First-principles data

## InSn4 (Immm)
r²SCAN results
density: 7.18 g/cm^3

## C9H7AgBF4N7 (P2_1/m)
r2SCAN+rVV10 results
density: 2.26 g/cm^3

## Ce2Sb (I4/mmm)
r2SCAN+rVV10 results
density: 7.34 g/cm^3

## SrCoRuO5 (C2/c)
r2SCAN+U results
remark: elastically unstable
density: 5.29 g/cm^3

## Sc2Co3Ru (R-3m)
r²SCAN results
remark: elastically unstable
density: 7.02 g/cm^3

## SrLa2Fe6Si6 (I4/mmm)
r²SCAN results
density: 5.56 g/cm^3

## Sr2Mg3Au4Al (P-4m2)
r²SCAN results
density: 7.62 g/cm^3

## YTaIr2Al (I-4m2)
r²SCAN results
remark: elastically unstable
density: 11.9 g/cm^3

## Sr2CaSbO6 (C2/m)
r²SCAN results
density: 5.01 g/cm^3

## Ag2RhF6 (P42/mnm)
r²SCAN results
density: 5.38 g/cm^3

## Ho5Rh3 (P6_3/mcm)
r²SCAN results
density: 10.5 g/cm^3

## BaPd2AuP (P4/nmm)
r²SCAN results
remark: elastically unstable
density: 9.29 g/cm^3

## Sr4RhGe (C2/c)
r²SCAN results
density: 4.28 g/cm^3

## Zn2InGa4 (Immm)
r²SCAN results
density: 6.79 g/cm^3

## HfMo2O8 (P-3m1)
r2SCAN+rVV10 results
density: 4.91 g/cm^3

## BaMnS2 (P4/nmm)
r2SCAN+rVV10 results
remark: elastically unstable
density: 4.35 g/cm^3
experiment: BaMnS2 (SrZnO2 type, Pnma): density 4.19 g/cm³ (X-ray diffraction)

## Mg2PdPt3Si4 (P-4m2)
r²SCAN results
remark: elastically unstable
density: 8.74 g/cm^3

## Y2ScVO6 (R3)
r2SCAN+U results
density: 5.00 g/cm^3

## Sr3MnSn2O9 (P-3m1)
r2SCAN+U results
density: 6.17 g/cm^3

## Ba2Mg12In7 (P-3)
r²SCAN results
remark: elastically unstable
density: 4.06 g/cm^3

## AgSnF5 (C2/c)
r²SCAN results
density: 4.62 g/cm^3

## Zr4Pd2O (Fd-3m)
r²SCAN results
density: 8.07 g/cm^3

## BaFeO3 (Cmcm)
r2SCAN+U results
density: 5.94 g/cm^3
experiment: BaFeO3 (perovskite type): density 6.303 g/cm³ (X-ray cell volume)

## rutile VO2 (P4_2/mnm)
r2SCAN+U results
density: 4.64 g/cm^3
experiment: density 4.65 g/cm³ (tetragonal, theoretical density)